DFT results

| Formula | Symmetry | Case | Theory | Result |
|---|---|---|---|---|
| Al₂GaP₃ | Imm2 | biaxial ε∥ = +2%, (001) plane | GFN1-xTB (tight binding) | E_strain 5.349 meV/atom; mean biaxial stress (tension positive) 1.930 GPa |
| AgTi | Pmma | biaxial ε∥ = +1.2%, (010) plane | PBEsol+DMFT | largest long-lived d-shell local moment in the paramagnetic state 0.655 μ_B; maximum equal-time d-shell moment 1.796 μ_B; effective mass enhancement 1.605 |